KMgCuO₂ (P2/c); DD-PBE0; theoretical minimum direct band gap: 3.781 eV
WZnAl₂ (I4̄m2); optB88-vdW; density of states within about 0.2 eV of the Fermi energy: 0.142 states/eV per atom